Computed values

At the r2SCAN+D3(BJ) level, K₃RbSe₂Br₆Cl₆ (No. 160) shows a formation energy per atom of -1.3 eV/atom.
According to HSE06@PBE, a rutile-type MgH₂(001) slab (12.0-Å-thick slab) has a computed energy band gap of 4.5 eV.